Formula & Case & Method & Spin-up minus spin-down electron count in the atom's Voronoi cell [electrons] \\
\hline
monoclinic HfO$_2$ & Ir interstitial ($\mathrm{Ir_{i}}$), charge +2, spin 1/2, about Ci symmetry, nucleus: Hf with 7 O at 2.04 to 2.25 Å and 1 Ir at 2.58 Å, 2.58 Å from the atom with the most spin, mean of 2 alike & r2SCAN on HSE06 geometries & -0.003 \\